Calculated properties

Compound; Symmetry; Theory; Remark; Excess enthalpy over a mechanical mixture of P21/c SnGeSe3 and P21/c SnSiSe3 [meV atom⁻¹]
ordered SnSi0.5Ge0.5Se3; P21; DFT (LDA); doubtful: it includes the strain energy of another functional's geometry; -2.022